Calculations on the gas-phase dissociative electron attachment e⁻ + VCp(OH) → VCp⁻ + OH with PBE0-D3(BJ)//ωB97X-D3(BJ) (remark: not checked against measurements; a ground state's spin is unsure) yield a thermodynamic threshold (T = 0 K) of 4.88 eV.
With B2GP-PLYP-D3(BJ)//ωB97X-D3(BJ), we obtain for the gas-phase dissociative ionization e⁻ + NiMe2(tmeda) → NiMe(tmeda) + CH3⁺ + 2 e⁻ (tmeda: tetramethylethylenediamine) (remark: not checked against measurements) a thermodynamic threshold (T = 0 K) of 11.52 eV.